First-principles data

Formula & Space group & System & Functional & Remark & Result \\
\hline
triclinic MnFeTi$_2$O$_6$ & P1 & - & PBEsol+U & - & maximum longitudinal piezoelectric stress coefficient 0.33 C m⁻²; piezoelectric coefficient d$_{33}$ maximized over crystal orientation 2.0 pC/N; highest shear-mode piezoelectric charge coefficient 4.3 pC/N; magnitude of the hydrostatic piezoelectric coefficient d$_h$ 0.7 pC/N; maximum longitudinal piezoelectric voltage coefficient 9.6 mV m/N; highest electromechanical coupling constant K² (thickness mode) 0.2 % \\
monoclinic SrCoAs$_2$O$_7$ & P2$_1$/c & - & r²SCAN+U & - & As–O nearest-neighbor distance 1.66 Å; Co–O nearest-neighbor distance 1.99 Å; Sr–O nearest-neighbor distance 2.53 Å \\
rhombohedral ZnPdO$_3$ & R-3 & - & r2SCAN & - & isochoric specific heat capacity (298 K) 0.427 J g⁻¹ K⁻¹ \\
triclinic Ta$_6$S & P-1 & temp. 600 K & r2SCAN & metallic, and in good metals electrons carry most of the heat; the lattice part leaves out scattering by electrons, so may be too high & lattice thermal conductivity along the a axis 3.6 W m-1 K-1; lattice thermal conductivity along the b axis 3.6 W m-1 K-1; κ$_L$ along c 3.2 W m-1 K-1 \\